Computed values

When an interstitial N atom in CuAu-ordered GaAlAs2 (P-4m2, No. 115) (alloy with ordered site occupancies) is calculated with HSE06 (remark: a lower state may be missing; this method missed its lab check on levels), the ZPL for capture of a valence-band hole (initial charge state -1) is 0.96 eV, the reorganisation energy λ for hole capture by a centre of charge -1 is 0.49 eV, the ⟨ħω⟩ (h⁺ capture, initial q = -1) is 36 meV, the Huang–Rhys factor (lower bound) for hole capture in the -1 charge state is 13.6, the classical barrier for nonradiative hole capture in charge state -1 is 0.11 eV and the peak emission energy Eem for hole capture at charge -1 (if radiative) is 0.47 eV. When gaseous WCl2Br⁻ (quintet, anion of: bromodichlorotungsten) is calculated with B2GP-PLYP-D3(BJ)//ωB97X-D3(BJ) (remark: the triplet is spin-contaminated, so the true gap may differ much), the E(triplet) − E(quintet) is 0.52 eV. When the reaction [CH3S]* + HfCl4 → Cl* + [CH3S]HfCl3 at a full inhibitor layer of methanethiol (bound by MeSH → CH3S* + ½ H2; 6.3 per nm²) on Ru(0001) (clean surface) (A = 1.57 nm², P = 10 Pa) is calculated with transition-state theory on r²SCAN+rVV10 (remark: not checked against measurements; a higher saddle may lie on the way; from a constrained structure, not a true saddle; the separated products may be too high; with estimated vibrations), the log10(net TOF / s⁻¹) at 150 °C, without competing reactions is -7.4, the log10(net TOF / s⁻¹) at 250 °C, without competing reactions is -4.5 and the log10(net TOF / s⁻¹) at 350 °C, without competing reactions is -2.9. We ran r2SCAN on an O atom (bonded to 3 In and 1 Zn; 2.99 Å from the defect) at interstitial H (charge +1; as a hydroxyl; nearest metals Zn at 2.3 Å, Zn at 2.6 Å, In at 2.6 Å, In at 2.6 Å and Ga at 2.8 Å) in amorphous InGaZnO_x (In/Ga/Zn molar ratio 5/1/3) (remark: not checked against measurements; a learned potential made the glass; without the cell's charged background, about 0.2 eV higher per unit of positive charge; with the core hole its sign may differ) and found that its initial-state chemical shift of the O 1s binding energy from its mean in the defect-free film is -0.04 eV and its initial-state contribution to the O 1s binding energy shift, referenced to the same atom with no defect present is -0.12 eV. When cyclo[CH2CH2CH2CH2CH] adsorbed on Al/Sc-terminated Al3Sc(111) is calculated with rev-vdW-DF2, the nearest surface Al distance from adsorbate C is 2.17 Å, the nearest surface Sc distance from adsorbate C is 2.58 Å, the nearest surface Sc distance from adsorbate H is 2.08 Å and the length of the longest C-C bond within the adsorbed species is 1.56 Å. We ran optB88-vdW//rev-vdW-DF2 on the reaction HBr* → Br* + H* on Mo(110) precovered with 3.6 Br per nm² (1.12 nm² cell) (remark: the same calculation in rev-vdW-DF2 missed its lab check on clean surfaces' barriers; the saddle is mainly another motion than the bond's breaking) and found that its activation energy (Ea) relative to the adsorbed reactant state is 0.02 eV and its Ea,rev (from separately adsorbed products) is 2.34 eV. When a surface Zn atom (bonded to 4 O; 1.2 Å below the adsorbate-free surface's top heavy atom; one of 3 alike) beside reacted AlMe2Cl (split into C2H6Al (on O) and Cl (on Zn)) on hydroxyl-covered wurtzite-type ZnO(0001) bearing 5.6 bridge-bonded OH groups per square nanometer (surface coverage 0.92 nm⁻²) is calculated with PBEsol ΔSCF on r²SCAN+rVV10 geometries (remark: its lab check passed, but had no case like this; the slab has an unscreened polarization field; the slab's own field lowers the top's lines by roughly 0.2 eV against the substrate's; its calibration, in a metal, may not carry over; other products may be lower), the Zn 2p3/2 core-level binding energy (CLBE, from the surface's pre-adsorption vacuum level, aligned to one measured peak) is 1024.48 eV. When the gas-phase abstraction Ir(EtCp)(cod) + CH3 → Ir(cyclo[C(CHCH3)CHCHCHCH])(cod) + CH4 (cod: 1,5-cyclooctadiene) is calculated with ωB97X-D3(BJ), the length of the first reactant's carbon–hydrogen bond undergoing reaction is 1.10 Å, the MBO of the reacting C–H bond in reactant 1 is 0.93, the atomic charge of Ir in the first reactant from Hirshfeld population analysis is 0.19 e and the partial charge on the reacting carbon atom of the first reactant (Hirshfeld) is -0.07 e. When a Cl atom (in ClMoO2; bonded to Mo, and to W of the surface) of reacted MoO2Cl2 (split into ClMoO2 (on W) and Cl (on W)) on bare W(110) slab (surface coverage 0.88 nm⁻²) is calculated with PBEsol ΔSCF on r²SCAN+rVV10 geometries (remark: its lab check passed, but had no case like this; other products may be lower), the Cl 2p3/2 binding energy (referenced to the Fermi level, calibrated to one measured line) is 198.94 eV. We ran r²SCAN on HSE06 geometries on interstitial Fe in beta-Si3N4 (P63/m) (charge 0, spin 1, about S6 symmetry, nucleus: Si with 4 N at 1.73 to 1.75 Å, 2.77 Å from the atom with the most spin, mean of 6 alike) (remark: the isotropic part lacks core polarization) and found that its ²⁹Si isotropic hyperfine coupling constant is 2.43 MHz and its axial spin-dipolar term b of the ²⁹Si A-tensor (A∥ = a_iso + 2b) is -0.45 MHz. We ran LAK on r²SCAN geometries on an O atom (bonded to 2 In and 2 Zn; 3.92 Å from the defect) at an O vacancy holding one H (charge -1; as H on metal; the missing O was bonded to 2 Ga and 1 Zn; nearest metals In at 1.8 Å, Zn at 2.1 Å, Ga at 2.7 Å, In at 3.0 Å and Ga at 3.1 Å) in amorphous InGaZnO_x (In/Ga/Zn molar ratio 1/1/2) (remark: such values missed their lab check; a learned potential made the glass; it may ionize in a larger cell; metals trap two of the electrons, and in HSE06 such forms are almost never as stable as charge +1) and found that its ¹⁷O NMR quadrupolar coupling parameter C_Q is 1.03 MHz. When an isolated pair of neutral Kr and Sb atoms (lowest electronic state found, head-on collision, by centre-of-mass energy) is calculated with scalar-relativistic Hartree-Fock (remark: not checked against measurements), the minimum approach distance at an energy of 1000 eV is 0.687 Å and the minimum approach distance at an energy of 3000 eV is 0.4814 Å. We ran rev-vdW-DF2 on N substitutional at the S site of freestanding single-layer 2H-MoS2 (remark: not checked against measurements) and found that its zero-charge formation energy from gaseous N2 and α-S is 1.83 eV. We ran ωB97X-D3(BJ) on gaseous SeCl(OEt)⁺ (doublet, cation of: chloro(ethoxo)selenium) and found that its Se Hirshfeld charge is 0.66 e, its Cl Hirshfeld charge is 0.13 e, its Hirshfeld partial charge of the ethoxo group is 0.21 e, its unpaired spin population on selenium from Hirshfeld analysis is 0.63, its unpaired spin population on chlorine from Hirshfeld analysis is 0.12 and its Hirshfeld spin population on the ethoxy ligand is 0.24. When the removal of one surface atom as AlF3(g) on initially unpassivated aluminum (100) surface with fluorine adsorbed to an areal density of 25.1 atoms/nm² (surface unit cell of 1.27 nm²) is calculated with r²SCAN+rVV10 (remark: not checked against measurements; a rebuilt layer, which a real surface needn't reach; an upper bound), the E_rem, lowest value among the sites found, any ligands sourced from the surface is 5.41 eV. When the sublimation Ga2(hmds)2(Me)2(NH2)2(s) → Ga2(hmds)2(Me)2(NH2)2(g) (molecular crystal, space group P21/c, 2 formula units per primitive cell) is calculated with PBE0-D4//rev-vdW-DF2 (remark: the same calculation in rev-vdW-DF2 missed its lab check on differences between like compounds), the static sublimation energy without vibrational contributions is 141.1 kJ mol⁻¹, the latent heat of sublimation at 298 K, estimated by subtracting 2RT from the static energy is 136.2 kJ mol⁻¹ and the D4 dispersion correction to the static sublimation energy is 158.1 kJ mol⁻¹. We ran ωB97M-V//r²SCAN+rVV10 on CO2(ads) on a-InGaZnO4, OH site density 6.9 /nm² (intact molecule, surface coverage 0.86 nm^-2) (remark: not checked against measurements; one small patch, and a learned potential made the glass; the surface is metastable, as it has a lower form; at best metastable, as a reacted form is lower in r2SCAN+rVV10; a bond of the surface opens) and found that its adsorption energy, negative when adsorption is favourable is -0.92 eV. When gaseous TaBr4⁻ (triplet, anion of: tantalum tetrabromide) is calculated with ωB97X-D3(BJ), the center-to-ligand Ta-Br separation is 2.507 Å, the smallest Br–Ta–Br valence angle is 109 deg and the maximum Br-Ta-Br angle is 110 deg. When an N atom (bonded to 2 C and Si) of intact adsorbed SiH3(NiPr2) on bare Cu(111) slab (surface coverage 1.14 nm⁻²) is calculated with r²SCAN+rVV10 (remark: at best metastable, as a reacted form is lower), the smallest bond length d(N–C) is 1.48 Å, the longest N–C bond length is 1.49 Å, the N–Si bond length is 1.74 Å and the vertical distance above the highest heavy atom of the adsorbate-free surface is 2.9 Å. When the recoil ejection of SiF from the surface of HF-treated Si(111) (starting termination of one H per top Si, uptake of 0.9 HF per nm²) (SiF group with 3 Si–Si bonds to the solid and its Si at 1.63 Å below the outermost atom, launched as a whole with 9.024 eV along the outward normal, 1.15 nm² surface cell, T = 0 K, single trajectory) is calculated with r²SCAN molecular dynamics, the net potential-energy increase ΔEp after 8.76 fs is 0.78 eV, the net potential-energy increase ΔEp after 17.76 fs is 2.42 eV, the net potential-energy increase ΔEp after 29.76 fs is 4.69 eV, the net potential-energy increase ΔEp after 43.26 fs is 6.03 eV, the net potential-energy increase ΔEp after 62.76 fs is 7.10 eV and the net potential-energy increase ΔEp after 88.26 fs is 7.70 eV. We ran rev-vdW-DF2//r²SCAN+rVV10 on the reaction AsH3 → AsH2* + H* on adsorbate-free Ge(100) with p(2×2) dimer buckling (1.28 nm² surface unit cell) (remark: r2SCAN+rVV10 missed its lab check on barriers; a lower path may exist) and found that its activation energy Ea referenced to the adsorbed state is 0.43 eV and its apparent barrier (transition state vs. separated reactants) is -0.19 eV. We ran HSE06 on interstitial O next to interstitial O in HfO2 (Pca21) (in its lowest form at each charge) (remark: not checked against measurements) and found that its formation energy change ΔE_form at the VBM for defect charge -2 and a -1.5% hydrostatic change in cell volume is 296 meV, its formation energy change ΔE_form at the VBM for defect charge -2 and a +1.5% hydrostatic change in cell volume is -286 meV, its formation enthalpy change of the defect in charge state -2 with -2% equibiaxial strain in the (001) plane, Fermi energy at the valence-band edge is 49 meV, its formation enthalpy change of the defect in charge state -2 with +2% equibiaxial strain in the (001) plane, Fermi energy at the valence-band edge is -161 meV, its ΔE^f (q = -2, EF = Ev, σ ∥ [100], ε = -1%) is -24 meV and its ΔE^f (q = -2, EF = Ev, σ ∥ [100], ε = +1%) is 19 meV. We ran r2SCAN on an H atom (of a hydroxyl; nearest O at 0.992 and 1.81 Å; its O has In at 2.19 Å (which has 5 O), In at 2.34 Å (6 O), In at 2.37 Å (6 O)) at interstitial H (charge -1; as a hydroxyl; nearest metals In at 2.6 Å, In at 2.7 Å, In at 3.0 Å, In at 3.2 Å and In at 3.2 Å) in a-In2O3 (remark: such values missed their lab check, which had only other elements; a learned potential made the glass; it may ionize in a larger cell; metals trap two of the electrons, and in HSE06 such forms are almost never as stable as charge +1; includes a lasting rearrangement of the glass) and found that its C_Q (e²qQ/h) of ²H is 0.218 MHz and its asymmetry parameter η of the electric field gradient tensor is 0.08. We ran ωB97M-V//ωB97X-D3(BJ) on dissociative electron capture by Fe(O2CH) to form Fe + O2CH⁻ in the gas phase (remark: not checked against measurements; a ground state's spin is unsure) and found that its thermodynamic threshold (T = 0 K) is 0.10 eV.